compound & space group & system & theory & remark & result \\
\hline
interstitially incorporated Au in amorphous Cu$_{50}$Zr$_{50}$ & - & largest interstitial voids as initial sites, relaxed, arithmetic mean over sites & r2SCAN & a learned potential made the glass & QTAIM charge of Au at the saddle point of the hop with the smallest migration barrier -1.74 e; Bader atomic volume of Au at the saddle point of the lowest-barrier jump 25.8 Å3; local moment on the Au atom at the top of the lowest migration barrier 0 μB; first-neighbor distance of Au at the saddle of the hop with the lowest activation energy 2.57 Å \\
IrSi & Pnma & Au on Ir's site & r2SCAN & - & QTAIM atomic charge q(Au) -0.70 e; Au magnetic moment 0 μB; V$_{rel}$ 4.3 Å3; minimum Au-Si distance 2.51 Å; minimum Au-Ir distance 2.78 Å \\
an extra Au atom in amorphous HfSiO4 & - & charge +1, mean over cells & r2SCAN & a learned potential made the glass & atoms-in-molecules charge of Au at the migration TS 0.54 e; M$_{tot}$ at the migration TS 0.0 μB; closest-atom distance from Au in the transition-state configuration for migration 2.19 Å; saddle-point strain energy of the amorphous network during migration 0.59 eV \\
ditungsten nitride (W$_{2}$N) & I4$_{1}$/amd & diffusion of interstitial Au & r2SCAN & - & Q$_{Bader}$(Au), lowest-energy state -0.97 e; magnetic moment of Au in the lowest-energy state 0 μB; relaxation volume Ω$_{rel}$ of the lowest-energy state 26.7 Å3; d$_{min}$(Au-W) in the lowest-energy configuration 2.41 Å; d$_{min}$(Au-N) in the lowest-energy configuration 2.86 Å \\